| Crystal | System | Functional | Remark | Electron energy at the ionization cross section maximum [eV] |
|---|---|---|---|---|
| gaseous C2H5F | name: fluoroethane | binary-encounter-Bethe (BEB) theory on Hartree-Fock orbitals with an ωB97M-V threshold | not checked against measurements; its ionization threshold is unsure | 90 |
| gaseous CF3OCF=CF2 | name: perfluoro(methyl vinyl ether) | binary-encounter-Bethe (BEB) theory on Hartree-Fock orbitals with an ωB97M-V threshold | not checked against measurements | 122 |
| gaseous nBuOH | name: 1-butanol | binary-encounter-Bethe (BEB) theory on Hartree-Fock orbitals with an ωB97M-V threshold | not checked against measurements | 80 |
| gaseous c-C4F8 | name: octafluorocyclobutane | binary-encounter-Bethe (BEB) theory on Hartree-Fock orbitals with an ωB97M-V threshold | not checked against measurements; its ionization threshold is unsure | 126 |
| gaseous CNMe | name: methyl isocyanide | binary-encounter-Bethe (BEB) theory on Hartree-Fock orbitals with an ωB97M-V threshold | not checked against measurements | 80 |
| gaseous SF3Cl | name: chlorotrifluorosulfur | binary-encounter-Bethe (BEB) theory on Hartree-Fock orbitals with an ωB97M-V threshold | not checked against measurements | 102 |
| gaseous EtCOMe | name: 2-butanone | binary-encounter-Bethe (BEB) theory on Hartree-Fock orbitals with an ωB97M-V threshold | not checked against measurements | 82 |
| gaseous OiPr | name: isopropoxyl radical | binary-encounter-Bethe (BEB) theory on Hartree-Fock orbitals with an ωB97M-V threshold | not checked against measurements | 84 |
| gaseous SnOF2 | name: difluorooxotin | binary-encounter-Bethe (BEB) theory on Hartree-Fock orbitals with an ωB97M-V threshold | not checked against measurements | 99 |
| gaseous CF3OO | name: trifluoromethylperoxyl radical | binary-encounter-Bethe (BEB) theory on Hartree-Fock orbitals with an ωB97M-V threshold | not checked against measurements | 124 |
| gaseous guan | name: the neutral radical of the N,N'-diisopropyl-2-dimethylamidoguanidinato ligand | binary-encounter-Bethe (BEB) theory on Hartree-Fock orbitals with an ωB97M-V threshold | not checked against measurements | 79 |
| gaseous iPr-amd | name: the neutral radical of the N,N'-diisopropylacetamidinato ligand | binary-encounter-Bethe (BEB) theory on Hartree-Fock orbitals with an ωB97M-V threshold | not checked against measurements | 78 |